RPBE on r2SCAN geometries gives Rh_Ru substitutional defect in amorphous Ru₅₀Ta₅₀ (mean of the per-site values) (remark: the same calculation in r2SCAN missed its lab check; a learned potential made the glass; only 2 sites gave a value; sites were chosen for an easy hop of the host's atom) an activation energy of the vacancy hop relative to Ru's own (barrier difference less binding) of -0.09 eV.
PBEsol on r2SCAN geometries gives Mo on Ru's site in amorphous Ru70Ta30 (mean over sites) (remark: the same calculation in r2SCAN missed its lab check; a learned potential made the glass; some hops differ from the host atom's; sites were chosen for an easy hop of the host's atom) an activation energy of the vacancy hop relative to Ru's own (barrier difference less binding) of -0.34 eV.
r2SCAN predicts that Al_Ru substitutional defect in amorphous Ru₇₂B₂₈ (mean of the per-site values) (remark: this method missed its lab check; a learned potential made the glass; some hops differ from the host atom's; sites were chosen for an easy hop of the host's atom) has an activation energy of the vacancy hop relative to Ru's own (barrier difference less binding) of -0.50 eV.
RPBE on r2SCAN geometries gives Cu on Ru's site in amorphous Ru80P20 (mean over sites) (remark: the same calculation in r2SCAN missed its lab check; a learned potential made the glass; sites were chosen for an easy hop of the host's atom) an activation energy of the vacancy hop relative to Ru's own (barrier difference less binding) of -0.55 eV.
RPBE on r2SCAN geometries gives Ag_Ru substitutional defect in amorphous Ru₇₀Ta₃₀ (mean of the per-site values) (remark: the same calculation in r2SCAN missed its lab check; a learned potential made the glass; only 2 sites gave a value; sites were chosen for an easy hop of the host's atom) an activation energy of the vacancy hop relative to Ru's own (barrier difference less binding) of -0.64 eV.
r2SCAN gives Al_Ru substitutional defect in amorphous Ru₅₀Ta₅₀ (mean of the per-site values) (remark: this method missed its lab check; a learned potential made the glass; only 1 site gave a value; sites were chosen for an easy hop of the host's atom) an activation energy of the vacancy hop relative to Ru's own (barrier difference less binding) of -0.14 eV.
RPBE on r2SCAN geometries predicts that Ir_Ru substitutional defect in amorphous Ru₇₀Ta₃₀ (mean of the per-site values) (remark: the same calculation in r2SCAN missed its lab check; a learned potential made the glass; sites were chosen for an easy hop of the host's atom) has an activation energy of the vacancy hop relative to Ru's own (barrier difference less binding) of 0.00 eV.